Task: estimate the r2SCAN+rVV10 result for ordered K1.5Li0.5USe3 [#12].
Answer: uranium site moment 2.04 μ_B

Q: What does r2SCAN+rVV10 give for C18H24N2O10S2 [#2]?
A: The E_f is -0.47 eV per atom.

Task: estimate the DFT-r2SCAN result for ScZr5 [#189].
Answer: unscreened free-electron (Drude) plasma energy 3.13 eV, minimum Drude plasma frequency over polarization directions 2.82 eV, lowest volume plasmon energy E_p 7.38 eV, quasi-static Q_LSPR (−ε_1/ε_2) at 633 nm 0.06, solar absorptance of an opaque sample 38 % and daylight transmittance of a 10 nm film 16 %

Q: What does DFT-r2SCAN give for Cs2Li2CeO4 [#12]?
A: The effective mass of electrons is 31.00 m_0.

Q: What does DFT-r2SCAN give for ordered TiNiCuIn0.5Al0.5 [#115]?
A: The bulk modulus B is 157 GPa.

Q: What does r2SCAN shifted to the HSE06 gap give for Bi3InTa4O16 [#1]?
A: The direct absorption edge (α = 1 μm⁻¹) is 4.33 eV, the calculated E_onset − E_g is 0.16 eV, the direct absorption edge (α = 10 μm⁻¹) is 4.78 eV, the 589 nm absorption coefficient due to k-conserving transitions is 0.00 per μm and the ideal solar cell efficiency η (thickness L = 0.5 μm, direct absorption) is 0.0 %.

Task: estimate the r2SCAN+rVV10 result for Cs2RbK3H6 [#12].
Answer: m_h* (24° from c) 0.63 m_0, b-axis hole effective mass 1.5 m_0 and hole eff. mass (12° from [101]) 2.3 m_0

Task: estimate the DFT-HSE06 result for KCrP2O7 [P21/c].
Answer: max. abs. magnetic moment per Cr atom (within atomic spheres) 2.43 μ_B

Task: estimate the DFT-HSE06 result for SrBe6ON4 [#15].
Answer: calculated direct band gap 4.61 eV and calculated SOC-corrected band gap 4.51 eV

Q: What does DFT-r2SCAN give for KAgPb2 [Cmcm]?
A: The CIELAB lightness L* is 78, the CIELAB red-green coordinate a* is -1, the yellowness (b*) is -5 and the C* (CIELAB color) is 5.

Q: What does DFT-r2SCAN give for YbSb2S4 [#62]?
A: The shear modulus G is 18.0 GPa, the elastic modulus is 44.8 GPa, the transverse contraction ratio is 0.24, the density is 5.34 g/cm^3, the bulk modulus −V(∂P/∂V) is 25.6 GPa and the elastic anisotropy index Aᵁ is 0.60.

Task: estimate the r2SCAN shifted to the HSE06 gap result for CsCdP3O9 [#62].
Answer: refractive index in the long-wavelength limit 1.55, high-frequency relative permittivity 2.41, n(589 nm) 1.56, Δn (long-wavelength limit) 0.016, optical anisotropy Δn (589 nm) 0.016 and V-number 76

Task: estimate the r2SCAN+U result for NiU3O10 [#2].
Answer: 3d-projected electron count per Ni site in the occupied bands 8.1, band center ε_3d − E_VBM of occupied Ni states -2.44 eV, 6d-projected electron count per U site in the occupied bands 1.6, band center ε_6d − E_VBM of occupied U states -3.57 eV, 5f-projected electron count per U site in the occupied bands 2.4 and band center ε_5f − E_VBM of occupied U states -2.19 eV

Task: estimate the DFT-r2SCAN result for YPt3Si [#99].
Answer: E_f -1.16 eV per atom

Q: What does DFT-r2SCAN give for YAg2SnS4 [#10]?
A: The average net Bader charge per Ag atom is 0.50 e, the average net Bader charge per Y atom is 2.02 e, the average net Bader charge per Sn atom is 1.31 e and the average net Bader charge per S atom is -1.08 e.

Task: estimate the DFT-r2SCAN result for Ti6In2Ge [#189].
Answer: average net Bader charge per Ti atom 0.88 e, average net Bader charge per In atom -1.55 e and average net Bader charge per Ge atom -2.19 e

Task: estimate the DFT-r2SCAN result for CrCoAs2 [#31].
Answer: bare plasma frequency ω_pl 3.50 eV, Fermi-surface rms average of v_F 4.30 ×10⁵ m/s, product of electrical resistivity ρ and carrier mean free path λ 18.3 ×10⁻¹⁶ Ω m², smallest intraband plasma frequency 3.02 eV, largest principal value of ω_p 4.28 eV and best-axis ρλ 11.9 ×10⁻¹⁶ Ω m²

Q: What does r2SCAN shifted to the HSE06 gap give for Mg2UO2(PO4)2 [C2/m]?
A: The refractive index at 589 nm at 10° to the c axis is 1.72, the RI at 589 nm (along b) is 1.80 and the n(589 nm) nearly ⊥ bc is 1.81.

Q: What does DFT-r2SCAN give for CaIn5 [Immm]?
A: The 5s-projected electron count per In site in the occupied bands is 1.3, the centre of gravity of the occupied In 5s states with respect to the Fermi energy is -5.02 eV, the 5p-projected electron count per In site in the occupied bands is 2.0 and the centre of gravity of the occupied In 5p states with respect to the Fermi energy is -3.08 eV.

Q: What does DFT-r2SCAN give for CaNi2AsN [#63]?
A: The bare plasma frequency ω_pl is 2.14 eV, the Fermi-surface rms average of v_F is 2.20 ×10⁵ m/s, the product of electrical resistivity ρ and carrier mean free path λ is 26.1 ×10⁻¹⁶ Ω m², the smallest intraband plasma frequency is 1.67 eV, the largest principal value of ω_p is 2.76 eV and the best-axis ρλ is 17.2 ×10⁻¹⁶ Ω m².

Q: What does DFT-r2SCAN give for Ni4ZnSb [#12]?
A: The width of the photon-energy range with hyperbolic dispersion is 0.00 eV and the mean imaginary part of the interband dielectric function from 800 to 2500 nm is 31.

Q: What does DFT-r2SCAN give for NaSb5O8 [#2]?
A: The E_f is -1.49 eV per atom.

Task: estimate the DFT-r2SCAN result for HfCoRhAl [#216].
Answer: real permittivity ε′ at 633 nm 11 and imaginary part of the dielectric function at 633 nm 15

Q: What does r2SCAN+rVV10 give for ordered RaTe0.5Se0.5 [#166]?
A: The mean atoms-in-molecules (AIM) basin volume for Ra is 34.1 Å³, the mean atoms-in-molecules (AIM) basin volume for Te is 56.8 Å³ and the mean atoms-in-molecules (AIM) basin volume for Se is 46.9 Å³.